DFT results

compound & space group & system & theory & remark & result \\
\hline
In3PAs2 & P3m1 & (11-20) surface, 8.5 Å film & HSE06 & - & electron affinity 3.74 eV \\
Pb$_{3}$Sn(0001) slab & P6$_{3}$/mmc & 11.3 Å film & PBE & - & work function 3.87 eV \\
InAl$_{5}$As$_{6}$ & P3m1 & - & PBEsol & - & density 4.076 g/cm³; mean distance to the nearest neighbour 2.475 Å; lattice constant a 4.054 Å; mean distance from Al to its 4 nearest neighbours 2.472 Å \\
WMoTe$_{4}$ & P-6m2 & chromium substitutional on molybdenum, 1 in 4 & rev-vdW-DF2 & - & lattice constant a 3.529 Å; lattice constant c 14.05 Å; mean distance from the doped site to its 6 nearest neighbours 2.660 Å; change in volume per atom -0.683 % \\
W$_{2}$Mo & P-3m1 & - & LDA & - & volume 15.4 Å³ per atom \\
A15 Nb3Sn & Pm-3n & neutral Sn vacancy, 32-atom cell, Sn-rich & r2SCAN & doubtful: it includes the strain energy of another functional's geometry & formation energy 4.26 eV \\
In$_{4}$AlGa$_{3}$Sb$_{8}$ & I-4m2 & - & PBEsol & - & density 5.480 g/cm³; mean distance to the nearest neighbour 2.707 Å; lattice constant a 8.929 Å; lattice constant c 12.69 Å; mean distance from Al to its 4 nearest neighbours 2.686 Å; mean distance from Ga to its 4 nearest neighbours 2.675 Å \\
Bi$_{4}$SeTe$_{5}$ & Pm & two-dimensional crystal, 2 layers & PBE+D3 & doubtful & ionization energy 5.25 eV \\
TiMoTe$_{4}$ & - & two-dimensional crystal & HSE06 & - & work function 5.34 eV \\
NaSbSeTe & R3m & (11-20) surface, 6.3 Å film & HSE06@PBE & - & ionization energy 4.87 eV \\
marcasite-type RuTe$_{2}$(010) slab & - & 9.6 Å film & PBEsol & - & work function 4.73 eV \\
MgIn2Se4 & R-3m & sheet, 1 layer & rev-vdW-DF2 & - & electron affinity 4.80 eV \\